First-principles data

We ran LAK on r2SCAN geometries on an O atom (bonded to 4 In; 3.91 Å from the defect) at interstitial H (charge +1; as a hydroxyl; nearest metals In at 2.6 Å, In at 2.7 Å, In at 2.8 Å, In at 2.9 Å and In at 3.0 Å) in amorphous In-Zn oxide (In:Zn = 2:1) (remark: such values missed their lab check; a learned potential made the glass) and found that its ¹⁷O QCC (C_Q) is 1.75 MHz.
When the etch step (*O)3Si(OH) + H2O(g) + H2O(g) → (*O)2Si(OH)2 + *OH + H2O(g) (H2O breaking the Si-O back bond, with a second H2O as the proton's relay) on amorphous SiO₂ with 1.4 × 10¹⁴ free OH groups/cm² (four-coordinate Si site, Si-O = 1.62/1.64/1.64/1.66 Å in the initial state, 1.66 Å bond dissociates, 1.45 nm² periodic cell) is calculated with HSE06-D3(BJ)//r2SCAN+rVV10 with a ωB97M-V cluster correction (remark: not checked against measurements; one patch of a glass that a learned potential made; one site of one small amorphous model; the surface is metastable, as it has a lower form), the simultaneous adsorption energy of both reactant molecules (below zero when bound) is -1.82 eV, the ΔE (separated reactants → separated products) is -1.91 eV, the relative energy of the adsorbed product state (separated reactants = 0) is -2.31 eV and the desorption energy of the gas-phase product is 0.39 eV.
We ran DD-r2SCAN on a Ge–O defect pair (Ge_Al–Oᵢ) in alpha-Al₂O₃ (most stable geometry for each charge state) (remark: not checked against measurements) and found that its trap level Et − Ev (3−/−) is 7.44 eV, its shift per unit pressure of the (-1/-3) defect level measured from the valence band edge, ET − EV is 45 meV/GPa and its d(EC − ET)/dp, -1/-3 level is 5 meV/GPa.
When Co on Cd's site in zinc-blende CdTe (F-43m) (in its lowest form at each charge) is calculated with HSE (remark: not checked against measurements), the formation energy relative to the unstrained crystal at -1.5% hydrostatic volume strain, defect charge 0 is -60 meV, the formation energy relative to the unstrained crystal at +1.5% hydrostatic volume strain, defect charge 0 is 57 meV, the change in defect formation energy at -2% biaxial strain in the (001) plane for charge state 0 is -55 meV, the change in defect formation energy at +2% biaxial strain in the (001) plane for charge state 0 is 55 meV, the ΔE^f (q = 0, σ ∥ [110], ε = -1%) is -14 meV and the ΔE^f (q = 0, σ ∥ [110], ε = +1%) is 14 meV.
When S-doped SiGe (F-43m, 7.3×10²⁰ cm⁻³, 3.12% of Si sites substituted) (chemically ordered alloy, ordered neutral dopants, lattice constants fixed at pristine r2SCAN values, dopant site symmetry -43m, SOC neglected) is calculated with LAK on r2SCAN geometries (remark: not checked against measurements; another form is close in energy, and other methods may prefer it; its carriers are neither clearly free nor bound), the calculated mean energy of the in-gap impurity band above the valence band maximum is 0.97 eV, the calculated lower edge of the in-gap impurity band relative to the VBM is 0.51 eV, the calculated in-gap impurity band maximum above the valence band edge is 1.13 eV, the filling fraction of the dopant-induced band in the gap is 97 %, the S contribution to the impurity band in the band gap is 13 % and the contribution of the atoms neighboring S to the in-gap impurity band is 44 %.
We ran HSE06 ΔSCF on r2SCAN geometries on the O atom (of those within 4 Å) whose 1s level changes most at an O vacancy (charge +2) in amorphous In-Ga-Zn oxide (In:Ga:Zn = 3:2:1) (remark: not checked against measurements; a learned potential made the glass; without the cell's charged background, about 0.2 eV higher per unit of positive charge; some sites aren't minima in HSE06; some sites include a lasting rearrangement of the glass) and found that its O 1s core-level binding energy shift relative to the O average in the defect-free film, averaged over the 4 sites bonded to 3 In and 1 Ga is 0.41 eV, its mean O 1s core-level binding-energy shift over the 3 sites bonded to 4 In (relative to the O mean in the defect-free film) is 0.12 eV, its O 1s core-level binding energy shift relative to the O average in the defect-free film, averaged over the 3 sites bonded to 1 In and 2 Ga is 0.79 eV, its O 1s XPS binding-energy shift from the element's average in the defect-free film (mean over the 5 sites with a bonding environment of 1 In, 1 Ga and 1 Zn) is 0.31 eV and its O 1s XPS binding-energy shift from the element's average in the defect-free film (mean over the 3 sites with a bonding environment of 1 In, 1 Ga and 2 Zn) is 0.61 eV.
When a bilayer of H-MoSTe (S-Mo-Te from the bottom) on H-MoSTe (Te-Mo-S from the bottom) in AbA BcB stacking (bottom-up stacking notation, uppercase anions) is calculated with optB86b-vdW (remark: not checked against measurements; sensitive to the choice of valence shells), the d_int (distance between the layers' facing atomic planes) is 2.930 angstrom.
We ran r2SCAN+rVV10 on rescaled rev-vdW-DF2 geometries on subsurface interstitial N under the Co/Si-terminated CoSi(100) surface (the most weakly bound atom of an adsorbed layer of 5.1 N atoms/nm² (4 per cell), with the others left on the surface, most stable site up to 2.15 Å deep) (remark: the same calculation in rev-vdW-DF2 missed its lab check on pure metals; the slab may have a lower magnetic state; magnetic, but relaxed without spin; reference state: metastable, as a structure with two adatoms bonded lies lower) and found that its energy with respect to surface-adsorbed N is 0.53 eV.